DFT results

table salt (NaCl) in Fm3̄m (stretched along [110], otherwise unconstrained) was studied in DFT-r2SCAN, where its d(Na–Cl) of the most stretched bond at tensile strain ε = 12.5% equals 2.933 Å, its d(Na–Cl) of the most stretched bond at tensile strain ε = 15% equals 2.967 Å, its d(Na–Cl) of the most stretched bond at tensile strain ε = 17.5% equals 3.002 Å, its d(Na–Cl) of the most stretched bond at tensile strain ε = 18.1% equals 3.011 Å, its d(Na–Cl) of the most stretched bond at tensile strain ε = 18.8% equals 3.020 Å and its d(Na–Cl) of the most stretched bond at tensile strain ε = 20% equals 3.040 Å.